r2SCAN-D4//ωB97X-D3(BJ) gives ion-pair production in the gas phase (e + FeBr2(CO) → CO⁺ + FeBr2⁻ + e) (remark: not checked against measurements) an Eth (thermochemical, 0 K) of 12.46 eV.
PBE0-D3(BJ)//ωB97X-D3(BJ) predicts that the gas-phase ion-pair formation e⁻ + SiF3(NHtBu) → SiF3⁻ + NHtBu⁺ (rearranged) + e⁻ (remark: not checked against measurements) has an Eth (thermochemical, 0 K) of 7.33 eV.